We ran r2SCAN+rVV10 on bare SrO-terminated tetragonal SrTiO3(001) after adsorption of 9.9 HF per nm² (1.21 nm² cell) (remark: a rebuilt layer, which a real surface needn't reach) and found that its number of back bonds broken in the simulation cell is 16.
We ran HSE06 on r2SCAN geometries on an O atom (bonded to 1 In and 3 Zn; 2.99 Å from the defect) at interstitial H (charge -1; as a hydroxyl; nearest metals Zn at 2.6 Å, Zn at 2.6 Å, In at 2.7 Å, In at 2.7 Å and Zn at 3.0 Å) in amorphous InZnO_x (In/Zn = 1/1) (remark: such values missed their lab check; a learned potential made the glass; it may ionize in a larger cell; metals trap two of the electrons, and in HSE06 such forms are almost never as stable as charge +1; includes a lasting rearrangement of the glass) and found that its ¹⁷O C_Q is 2.41 MHz.
We ran DFT (r2SCAN) on interstitial Mn in rhombohedral LaAlO3 (space group R-3c) (in the lowest form on its migration path) (remark: rough, as the host's stress is far from linear; a rival form or path lies close; not checked against measurements) and found that its defect relaxation volume for q = 0 is 13.1 Å^3.
We ran RPBE//rev-vdW-DF2 on the reaction SiH3CH3* → CH3* + SiH3* on Si-terminated PtSi(011) (axes b < a < c) precovered with 15.8 Si per nm² (1.58 nm² cell) (remark: the search may have missed a lower arrangement of the layer; it binds differently on the clean surface) and found that its change in transition-state energy from the clean surface, with both energies relative to the gas is 0.42 eV.
We ran RPBE on Y at the Σ3 (111)[1-10] symmetric tilt grain boundary of bcc Mo (one solute atom per 0.69 nm²) (remark: only its sign in r2SCAN was checked against measurements) and found that its Rice-Wang change in work of separation per solute atom, solute left in its as-cleaved position (negative if embrittling) is -0.27 eV.
When Ni(acac)2 adsorbed on Al/Ni-terminated NiAl(110) precovered with 11.0 H per nm² (1.64 nm² cell, acac: acetylacetonate) is calculated with rev-vdW-DF2, the adsorbate net charge from Bader charge analysis is -0.80 e, the adsorbate-induced work function change is -0.93 eV and the highest harmonic vibrational frequency of the adsorbate is 3105 cm^-1.
When Hf on Al's site next to N on O's site in alpha-Al2O3 (space group R-3c) (charge -1, spin 1/2, about C1 symmetry, nucleus: Hf with 1 N at 2.05 Å and 5 O at 2.06 to 2.21 Å, part of the defect and with the most spin) is calculated with DD-PBE0 on HSE06 geometries (remark: hardly checked against measurements for such a metal; the orbital term is left out, and may be large; the isotropic part lacks core polarization), the Hf-177 isotropic HFCC is -79.9 MHz and the dipolar ¹⁷⁷Hf hyperfine coupling constant T (A∥ = a_iso + 2T) is -19.5 MHz.
When the protonolysis reaction TiBr2I2(g) + HI(g) → TiBrI3(g) + HBr(g) is calculated with ωB97X-D3(BJ), the singlet TS entropy relative to isolated reactants (T = 298 K, p = 1 bar) is -139.8 J/(mol K) and the ZPE correction to the singlet barrier height measured from the isolated reactants is -3.7 kJ/mol.
We ran r2SCAN+rVV10 on polar orthorhombic (Pca21) HfO2 with In on 6.25% of the cation sites and compensating vacancies on 1.56% of the O sites ((111) film at 0% biaxial strain, one quasi-random Hf30In2O63 cell, uniform polarization reversal through the tetragonal structure) (remark: not checked against measurements) and found that its switching barrier Eb is 65.6 meV per formula unit, its energy difference between the reversed and initial states at fixed dopant positions is -1.7 meV per formula unit, its spontaneous polarisation along c, taken as half the switched charge is 50.1 μC/cm² and its Ps along the film normal is 29.2 μC/cm².
When an ordered monolayer of the sulfonic acid C6H6O3S (R-SO3H → RSO3* + ½ H2, R = phenyl) on clean RuAl(110) (3.99 molecules per nm², 2 per cell) is calculated with r2SCAN+rVV10 on rev-vdW-DF2 geometries (remark: not checked against measurements; r2SCAN+rVV10's magnetism here may be an artefact), the average reaction energy per adsorbate (uncoated surface and gas as reference, negative = favourable) is -2.14 eV and the work function of the unfunctionalized surface is 4.81 eV.
When an extra La atom in amorphous HfO2 (Fermi level at mid-gap) is calculated with DFT (r2SCAN) (remark: not checked against measurements; a learned potential made the glass), the ground-state charge state is 3 e.
We ran r2SCAN ΔSCF on r2SCAN+rVV10 geometries on a C atom (bonded to 3 H and C; one of 4 alike) of intact adsorbed Zr(OEt)4 on α-cristobalite SiO2(101) with 4.9 single silanols per nm² (coverage 0.61 per nm²) (remark: its lab check passed, but had no case like this) and found that its C 1s core-level binding energy (CLBE, from the surface's pre-adsorption vacuum level, aligned to one measured peak) is 290.16 eV.
We ran r2SCAN+rVV10 on rescaled rev-vdW-DF2 geometries on Ta in place of one Ni atom 5.2 Å below the ferromagnetic Ni(100) surface (remark: the same calculation in rev-vdW-DF2 missed its lab check on pure metals) and found that its substitution energy ΔE_sub (Ta source: solid Ta, Ni sink: bulk ferromagnetic Ni) is -0.57 eV.
We ran LC-ωPBE-D3(BJ)/SMD//B3LYP-D4 with no outer waters and a literature proton hydration energy on the aqueous equilibrium [B(C6H6O7)(OH)(H2O)] ⇌ [B(C6H5O7)(OH)]⁻ + H2O + H⁺ (ligand, in any protonation state: citrate) (remark: the same calculation in ωB97M-V/SMD missed its lab check; the method's mean absolute error on like measurements is 4.1 log units) and found that its pKa (25 °C) is -4.2.
We ran LAK on r2SCAN geometries on an O atom (bonded to 2 In and 3 Zn; to 1 In and 3 Zn without the defect; 3.54 Å from the defect) at an O vacancy holding one H (charge +1; as H on metal; the missing O was bonded to 1 Ga and 3 Zn; nearest metals Zn at 1.8 Å, Zn at 2.0 Å, Zn at 2.3 Å, Ga at 2.9 Å and Zn at 3.4 Å) in amorphous InGaZnO_x (In/Ga/Zn molar ratio 2/1/3) (remark: such values missed their lab check; a learned potential made the glass) and found that its ¹⁷O C_Q is 1.52 MHz.
We ran ωB97M-V/SMD//B3LYP-D4 on the aqueous cleavage of the Si-Cl bond of Si(SiH3)3-Cl (a cluster model of silicon after a halogen's etch) by HO2⁻ (keeping its O-O bond) (3 further explicit waters, etchant at 1 mol/L, associative path) (remark: this method missed its lab check; rough, as its top isn't a saddle) and found that its gas-phase electronic contribution to ΔG‡ at 25 °C is -84.5 kJ/mol, its implicit solvation contribution to the free energy barrier at 25 °C is 52.0 kJ/mol, its ZPE part of the Gibbs barrier (25 °C) is 1.7 kJ/mol, its thermal enthalpy correction to ΔG‡ (excluding ZPE) at 25 °C is 5.1 kJ/mol and its entropy term (-TΔS) of the free energy barrier at 25 °C is 41.4 kJ/mol.
We ran LAK ΔSCF on r2SCAN geometries on a Mo atom (bonded to 10 Mo at 2.58 to 3.23 Å and 1 Ti at 3.02 Å; bonded to the added Ti; in the electrode's outer plane) at Ti on Al's site (2.3 Å into the amorphous Al2O3 from the electrode's outer plane) in a stack of amorphous Al2O3 sandwiched between Mo(110) electrodes with 6.2 additional O atoms/nm² (remark: atoms' shifts narrowly missed their lab check; one small model of the interface; the stack has a lower, rebuilt form; includes a wider rearrangement of the stack; atoms move off their sites) and found that its XPS binding-energy shift of Mo 3d from the same atom's defect-free value is -0.19 eV.
We ran PBE0-D3(BJ)//ωB97X-D3(BJ) on an intermediate in the gas-phase ligand-exchange reaction In(CH3)Cl2 + Al(CH3)3 → In(CH3)2Cl + Al(CH3)2Cl (singlet, with both the old and the new bonds) (remark: not checked against measurements) and found that its enthalpy relative to the separated reactants at 298 K is -97.3 kJ/mol.
We ran r2SCAN+rVV10 on the band of the symmetric N-H stretch of NH2 bonded to Si (4 modes per cell) at the reacting site before the step N-H* + HfCl4 → N-HfCl3* + HCl on Si(100)-(2×1), with one NH2 and one H on each dimer, and every NH2 on the same side of the row (1.2 nm² cell) (remark: not checked against measurements) and found that its IR intensity per cell with the field normal to the surface is 14 km/mol.
We ran PBEsol on HSE06 geometries on a regular Si-Si bond with added Cl (charge 0; spin moment 1 μB; 1.0 Å into the Si from the interface; nearest its centre are Si at 0.9 Å, Cl at 1.7 Å and Si at 1.9 Å) in a stack of SiO2 on Si(001) (model 2) (remark: atoms' shifts narrowly missed their lab check; one small model of the interface; the named bond stays whole, and another breaks) and found that its defect-induced Si 2p BE shift in the initial-state approximation (one atom, 3.1 Å from the defect center) is 0.03 eV, its defect-induced Si 2p BE shift in the initial-state approximation (one atom, 3.2 Å from the defect center) is 0.03 eV, its defect-induced Si 2p BE shift without final-state effects (mean of 2 atoms 3.4 Å from the defect center) is 0.12 eV, its initial-state ΔBE(Si 2p) due to the defect (single atom, lower ΔBE of 2 site types 4.0 Å from defect center) is 0.01 eV, its initial-state ΔBE(Si 2p) due to the defect (single atom, higher ΔBE of 2 site types 4.0 Å from defect center) is 0.08 eV and its defect-induced O 1s BE shift in the initial-state approximation (one atom, 4.0 Å from the defect center) is -0.06 eV.
When Ba on Hf's site next to Ta on Hf's site in monoclinic HfO2 (space group P21/c) (net spin 0 μB at charge +1 and 1 μB at charge 0) is calculated with HISS (remark: a lower electronic state was found; one charge is never the lowest (negative U); the carrier changes its orbital on the way; the host also self-traps holes; such barriers missed their lab check, and real ones can be far lower), the classical barrier for hole capture at charge state 0 (configuration-coordinate diagram) is 0.11 eV and the Marcus barrier for hole capture in charge state 0 is 0.16 eV.
When an N vacancy near the interface of a SiO2 layer on top of Si3N4 (1.1 Å into the amorphous SiO2 from interface 1) is calculated with DFT (r2SCAN) (remark: one site in one model; the defect moves or rebonds away from this site; its rebonding leaves an atom further out short of a bond; the same calculation in HSE06 missed its lab check), the Fermi level above the amorphous Si3N4 VBM at which charge states +1 and 0 have equal formation energy is 1.28 eV and the Fermi level above the amorphous Si3N4 VBM at which charge states 0 and -1 have equal formation energy is 2.40 eV.
When Y diffusion via vacancies in ruthenium monosilicide (space group Pm-3m, #221) (on Ru's site, paired with a vacancy of Ru) is calculated with PBEsol on r2SCAN geometries (remark: the same calculation in r2SCAN missed its lab check; may not be converged with the cell's size; an upper bound), the Q at fixed vacancy concentration is 2.85 eV.
When the reaction CH2OH* → HCHO* + H* on Si/Ti-terminated Ti5Si3(0001) is calculated with harmonic transition-state theory on RPBE//rev-vdW-DF2 (remark: the program warned about an electronic state), the 200 °C forward rate constant, log10(k/s⁻¹) is 8.0, the 300 °C forward rate constant, log10(k/s⁻¹) is 8.8, the 400 °C forward rate constant, log10(k/s⁻¹) is 9.4 and the log₁₀(k_−1/s⁻¹), reverse step, per site with θ = 1 for each reacting adsorbate, T = 300 °C is -6.7.
When an Al vacancy near the interface of Al0.25Ga0.75N strained in-plane to the GaN(0001) lattice (3.5 Å into the Al0.25Ga0.75N from interface 2, the N face, (000-1), of GaN against Al0.25Ga0.75N, at a site bonded to 4 N) is calculated with HISS (remark: one site in one model; a metastable level in HSE06; the defect moves or rebonds away from this site; the same calculation in HSE06 missed its lab check), the Et − Ev (+3/+2), GaN is 1.49 eV.
We ran PBEsol ΔSCF on r2SCAN geometries on the (N_i + Hf_Al) complex in aluminum nitride (charge 0, atom: Hf with 6 N at 2.03 to 2.86 Å, part of the defect) (remark: such values missed their lab check, which had only other elements; the frozen core may make Hf's shifts 10 to 20% too large) and found that its Hf 4f XPS chemical shift vs. Hf on the Al site (q = +1) is -1.12 eV.
When an ordered monolayer of the thiol C6H6S (R-SH → RS* + H*, R = phenyl, H* on a surface anion) on bare wurtzite ZnO(10-10) (3.98 molecules per nm², 2 per cell) is calculated with rev-vdW-DF2 (remark: this kind of calculation missed its lab check), the monolayer thickness (top atom of the uncoated surface to top atom of the molecules, excluding H) is 5.5 Å.
When V_Si close to the interface between nitrided SiO2 and the polar faces of 4H-SiC (1.3 Å into the 4H-SiC from interface 2, the C face, (000-1), of 4H-SiC against nitrided SiO2, at a site bonded to 2 C + 2 N, Fermi level at the VBM of 4H-SiC, against Si) is calculated with HISS (remark: one site in one model; not checked against measurements), the ΔEf, charge state -3 is 14.64 eV and the ΔEf, charge state -4 is 19.38 eV.
When an In atom (neighbours O at 2.07, 2.08, 2.23, 2.23, 2.29 and 2.32 Å; nearest metal Ga at 3.00 Å; 2.61 Å from the defect) at interstitial H (charge +1; as a hydroxyl; nearest metals Ga at 2.5 Å, In at 2.6 Å, In at 2.6 Å, In at 2.8 Å and Zn at 3.2 Å) in amorphous InGaZnO_x (In/Ga/Zn molar ratio 2/3/1) is calculated with r2SCAN ΔSCF (remark: not checked against measurements; a learned potential made the glass; includes a lasting rearrangement of the glass; without the cell's charged background, about 0.2 eV higher per unit of positive charge), the XPS chemical shift ΔEb of the In 3d level relative to its mean in the defect-free film is 0.10 eV.
When an intermediate of the gas-phase oxidative addition Rh(EtCp)(CO) + CH4 → RhH(EtCp)(CH3)(CO) (singlet, with both the old and the new bonds) is calculated with r2SCAN-D4//ωB97X-D3(BJ) (remark: not checked against measurements), the enthalpy relative to the separated reactants at 298 K is -51.2 kJ/mol.
When an In atom (bonded to 5 O at 2.12 to 2.15 Å) in amorphous In-Zn oxide (In:Zn = 2:1) (defect-free, quenched sample 5) is calculated with DFT (r2SCAN) (remark: such values missed their lab check, which had only other elements; a learned potential made the glass), the ¹¹⁵In quadrupole coupling C_Q (eQV_zz/h) is 143 MHz and the EFG asymmetry parameter η is 0.50.
When an O atom (bonded to 1 In, 1 Ga and 1 Zn; 2.38 Å from the defect) at an O vacancy holding two H (charge +2; as one H on metal and a hydroxyl; the missing O was bonded to 2 In, 1 Ga and 1 Zn; nearest metals Zn at 2.0 Å, In at 2.2 Å, In at 2.3 Å, Ga at 2.5 Å and In at 3.4 Å) in amorphous InGaZnO_x (In/Ga/Zn molar ratio 1/2/1) is calculated with LAK on r2SCAN geometries (remark: such values missed their lab check; a learned potential made the glass; the sign means little, as η is near 1), the ¹⁷O C_Q is -3.54 MHz.